Calculated properties

With hybrid DFT (HSE06), we obtain for PdCu$_5$ (space group P-62m) (lattice parameters set to PdZn$_5$ values) a density of electronic states g(E) within roughly 0.2 eV on either side of the Fermi level of 0.264 states/eV per atom.
Calculations on Sr$_3$PbO$_4$ (space group Amm2) ((100)-plane biaxial strain: +1.5%) with DFT (r2SCAN) (remark: without LO-TO splitting) yield a highest phonon wavenumber at q = 0 (without LO–TO splitting) of 299 cm-1.
With DFT (PBEsol), we obtain for ordered Mg$_{0.5}$Zn$_{0.5}$Se (space group P3m1) an E$_{form}$ of -0.92 eV/atom.
With hybrid DFT (HSE06), we obtain for BaCF (space group C2/m) (+2.4% biaxial strain parallel to (001), zero out-of-plane strain) a theoretical minimum direct band gap of 4.789 eV.
With N12, we obtain for FePdPt2 (space group P4/mmm) a lowest zone-center optical phonon frequency (negative if imaginary) of 92.58 cm-1.
With DFT (r2SCAN), we obtain for La$_2$YFe$_3$Si$_6$ (space group C2/m) (under +2.25% shear between [100] and [010]) (remark: without LO-TO splitting) a highest phonon wavenumber at q = 0 (without LO–TO splitting) of 396 cm-1.
Calculations on ordered Sn$_{0.5}$Ge$_{0.25}$Si$_{0.25}$ (space group C2) (+1.2% [100] uniaxial strain) with hybrid DFT (HSE06) yield a V/N of 27.8 A^3/atom.
With DFT (PBEsol), we obtain for CdSiN$_2$ (space group I-42d) a lowest zone-center optical phonon frequency (negative if imaginary) of 124.5 cm-1.
With DFT (PBEsol), we obtain for In$_5$AlAs$_3$Bi$_3$ (space group P3m1) a V/N of 31.9 A^3/atom.
Calculations on ordered In$_{0.75}$Al$_{0.25}$Sb (space group Amm2) with DFT (LDA) yield a V/N of 32.4 A^3/atom.
Calculations on Li2Pd3O4 (space group Immm) with HISS yield a m$_e$* of 1.06 m0.
With PET-OMat-S+D3(BJ) (machine-learned potential), we obtain for ordered Mg$_{0.75}$Hg$_{0.25}$Se$_{0.5}$Te$_{0.5}$ (space group R3m) (remark: without LO-TO splitting) a highest phonon wavenumber at q = 0 (without LO–TO splitting) of 307 cm-1.
Calculations on AgInSeS (space group I2$_1$2$_1$2$_1$) with HISS yield a V/N of 26.1 A^3/atom.
Experiment gives SrAl4O7 (C2/c) an optical gap of 5.11 eV (powder, doped with 15% Dy3+, combustion synthesis, UV absorption). Calculations on SrAl$_4$O$_7$ (space group C2/c) (+2% strain along [010], no Poisson relaxation) with hybrid DFT (HSE06) yield a theoretical minimum direct band gap of 5.350 eV.
Calculations on LiHf2Ti (space group P4/mmm) with DFT (PBEsol) yield a V/N of 19.3 A^3/atom.
With DFT (LDA), we obtain for Pb$_2$Zn$_3$S$_3$Se$_2$ (space group R3m) a m$_e$* of 0.70 m0.